Calculated properties

Calculations on SiMe3Cl adsorbed on amorphous SiO2 with 4.1 Si-CH3 per nm² (coverage 0.69 per nm², intact) with CCSD(T)-corrected RPA+rSE//r²SCAN+rVV10 (remark: not checked against measurements; one small patch, and a learned potential made the glass) yield an electronic adsorption energy ΔE_ads, exothermic negative of -0.41 eV.